compound; space group; method; result; experimental value
Bi4Se3S3; R3m; r2SCAN+D4; "theoretical density 6.99 g/cc; ΔE vs. competing phases 9 meV/atom"; -
Cs2GeO2Se; P21/m; r2SCAN+rVV10; "theoretical density 4.24 g/cc; ΔE vs. competing phases 56 meV/atom; cohesive energy E_c 3.97 eV/atom"; -
cubic perovskite BaNbO3; Pm-3m; PBEsol; "theoretical density 6.84 g/cc; ΔE vs. competing phases -22 meV/atom; D(E_F) 0.24 per eV per atom"; -
magnesium orthotellurate; R-3; r2SCAN; "theoretical density 4.47 g/cc; ΔE vs. competing phases -49 meV/atom; cohesive energy E_c 4.78 eV/atom"; density 4.47 g/cm³ (rhombohedral Mg3TeO6 type, X-ray density)
NdNiGe3; Cmmm; r2SCAN; "theoretical density 7.48 g/cc; ΔE vs. competing phases 2 meV/atom; D(E_F) 0.26 per eV per atom"; -
MnCo3Ge2; P-3m1; r2SCAN; "theoretical density 8.89 g/cc; ΔE vs. competing phases 52 meV/atom; cohesive energy E_c 4.36 eV/atom; D(E_F) 0.30 per eV per atom"; -
Li2CaZn4; I4/mmm; r2SCAN; "theoretical density 4.38 g/cc; ΔE vs. competing phases 26 meV/atom; cohesive energy E_c 1.82 eV/atom; D(E_F) 0.33 per eV per atom"; -
Zr2IrZn; Fm-3m; r2SCAN; "theoretical density 10.07 g/cc; ΔE vs. competing phases 133 meV/atom; cohesive energy E_c 5.55 eV/atom; D(E_F) 0.86 per eV per atom"; -
lanthanum aluminum germanide; I41md; r2SCAN; "theoretical density 5.60 g/cc; ΔE vs. competing phases -65 meV/atom; cohesive energy E_c 4.60 eV/atom; D(E_F) 0.12 per eV per atom"; -
Cs3Rb(SeO3)2; P-3m1; r2SCAN+rVV10; "theoretical density 4.40 g/cc; ΔE vs. competing phases -5 meV/atom; cohesive energy E_c 3.79 eV/atom"; -
scandium dioxide; C2/m; r2SCAN; "theoretical density 4.04 g/cc; ΔE vs. competing phases 77 meV/atom; cohesive energy E_c 6.38 eV/atom"; -
Ni2ZrGe; P21/c; r2SCAN; "theoretical density 8.19 g/cc; ΔE vs. competing phases 69 meV/atom; cohesive energy E_c 5.32 eV/atom; D(E_F) 0.41 per eV per atom"; -
α-molybdenum disilicide; I4/mmm; r2SCAN; "theoretical density 6.30 g/cc; ΔE vs. competing phases -149 meV/atom; cohesive energy E_c 5.46 eV/atom; D(E_F) 0.07 per eV per atom"; density 6.21 g/cm³ (C11b)
YAu2Si; Cmcm; r2SCAN; "theoretical density 11.15 g/cc; ΔE vs. competing phases 45 meV/atom; cohesive energy E_c 4.62 eV/atom; D(E_F) 0.36 per eV per atom"; -
MgBe2Te3; Cmc21; r2SCAN; "theoretical density 4.53 g/cc; ΔE vs. competing phases 34 meV/atom; cohesive energy E_c 3.32 eV/atom"; -
Li2AlF5; Cmcm; r2SCAN; "theoretical density 2.63 g/cc; ΔE vs. competing phases 19 meV/atom; cohesive energy E_c 4.92 eV/atom"; -
Co2Sn3S3; R-3; r2SCAN; "theoretical density 6.29 g/cc; ΔE vs. competing phases -15 meV/atom; cohesive energy E_c 3.91 eV/atom"; -
ZrNbAl6; P4/mmm; r2SCAN; "theoretical density 4.33 g/cc; ΔE vs. competing phases 22 meV/atom; cohesive energy E_c 4.69 eV/atom; D(E_F) 0.22 per eV per atom"; -
Cu2SiTe3; Imm2; r2SCAN+rVV10; "theoretical density 5.81 g/cc; ΔE vs. competing phases 24 meV/atom; cohesive energy E_c 3.52 eV/atom; D(E_F) 0.12 per eV per atom"; Cu2SiTe3 (cubic or tetragonal): density 5.47 g/cm³ (300 K)
TaNi2; I4/mmm; r2SCAN; "theoretical density 12.80 g/cc; ΔE vs. competing phases 4 meV/atom; cohesive energy E_c 6.07 eV/atom; D(E_F) 0.39 per eV per atom"; -
Zr6N; P-31m; r2SCAN; "theoretical density 6.43 g/cc; ΔE vs. competing phases 18 meV/atom; cohesive energy E_c 6.14 eV/atom; D(E_F) 0.84 per eV per atom"; -
Mg5Ta3N8; R-3m; r2SCAN; "theoretical density 7.78 g/cc; ΔE vs. competing phases 36 meV/atom; cohesive energy E_c 5.72 eV/atom; D(E_F) 0.16 per eV per atom"; -
Zn2GaO2N; P63mc; r2SCAN+rVV10; "theoretical density 5.91 g/cc; ΔE vs. competing phases 4 meV/atom; cohesive energy E_c 4.17 eV/atom"; -
InHf4N3; P63/mmc; r2SCAN; "theoretical density 12.79 g/cc; ΔE vs. competing phases 6 meV/atom; cohesive energy E_c 6.80 eV/atom; D(E_F) 0.22 per eV per atom"; -